Computed values

Formula; Space group; Case; Theory; Result
hexagonal ScPtP; P-6m2; -; DFT-PBEsol; lowest optical-branch frequency at the BZ center (negative for an imaginary mode) 76.12 cm^-1
rhombohedral LiSbTe2; R-3m; -; PET-OMat-S (machine-learned potential); K0 33 GPa
Al4PAsSb2; R3m; +3.6% shear strain between [1-100] and [11-20]; r²SCAN+rVV10; "total energy per atom referenced to zero strain 4.228 meV atom⁻¹; shear stress σs 1.492 GPa"
monoclinic KBrF2; C2/m; -; hybrid DFT (HSE06); calculated band gap 4.37 eV